First-principles data

amorphous SiO2 surface model (OH coverage = 4.1 nm⁻²), band of the antisymmetric C-H stretch of CH2 bonded to C and Si (mixed with the antisymmetric C-H stretch of CH2 bonded to two C; one mode per cell) at the reacting site after the step O-H* + Si(nPr)Cl3 → O-Si(nPr)Cl2* + HCl, lateral cell size 1.5 nm² by PBEsol (remark: not checked against measurements; one small patch, and a learned potential made the glass; the product may have lower forms) => IIR per cell (E ⊥ surface) 1.9 km/mol
Si(CH3)3-OSi(OH)3 (a model compound for silanized oxides or low-k films) undergoing Si–O cleavage by OH⁻ in aqueous medium, associative pathway, 3 additional explicit waters, etchant concentration 1 mol/L by LC-ωPBE-D3(BJ)/SMD//B3LYP-D4 (remark: this method missed its lab check; the change with temperature is unreliable) => log10 of the Eyring rate constant per bond (s⁻¹) at 80 °C and 1 M etchant -0.6
Ru(GeCl3)2(CO)4 in the solid state, crystallizing as discrete molecules in P21, with Z = 4 for the primitive cell by rev-vdW-DF2 => crystal density 2.460 g cm⁻³, lattice parameter (unique axis) 12.441 Å
hydroxylated α-Al2O3(0001) (15.3 bridging OH/nm²), C atom (in C8H8O2Ru; bonded to H, 2 C and Ru; C-C 1.43 to 1.52 Å, C-Ru 2.25 Å; one of 2 alike) of the adsorbed product of the step Ru(chd)(CO)3 → Ru(chd)(CO)2* + CO (chd = 1,3-cyclohexadiene), at a coverage of 0.73/nm² by HSE06 ΔSCF on r²SCAN+rVV10 geometries (remark: its lab check passed, but had no case like this; the product may have lower forms) => C 1s binding energy (referenced to the vacuum level of the adsorbate-free surface, calibrated to one measured line) 288.52 eV
rock-salt titanium nitride, manganese dopant on a titanium site (Mn(Ti)) by PBEsol (remark: energies and stresses disagree on it; not checked against measurements) => V_rel -0.3 Å^3
gas-phase silylation Ni(CH2CHCH2)Cp + Si2H6 → Ni(SiH3)Cp + SiH3CH2CHCH2 by PBE0-D3(BJ)//ωB97X-D3(BJ) (remark: not checked against measurements; the saddle lies below the separated products) => enthalpy barrier at 298 K with respect to the free reactants on the singlet potential energy surface 51.3 kJ/mol
the gas-phase dissociative electron attachment e⁻ + OsO2F2 → OsO2F⁻ + F by ωB97M-V//ωB97X-D3(BJ) (remark: not checked against measurements) => thermochemical threshold at 0 K 0.72 eV
amorphous In-Zn oxide (In:Zn = 2:1), O atom (bonded to 3 In; to 4 In without the defect; 2.43 Å from the defect) at an O vacancy (charge +2; the missing O was bonded to 3 In; nearest metals In at 2.2 Å, In at 2.2 Å, In at 2.8 Å, In at 3.3 Å and In at 3.6 Å) by HSE06 on r²SCAN geometries (remark: such values missed their lab check; a learned potential made the glass; includes a lasting rearrangement of the glass; the sign means little, as η is near 1) => ¹⁷O quadrupolar coupling constant C_Q -5.13 MHz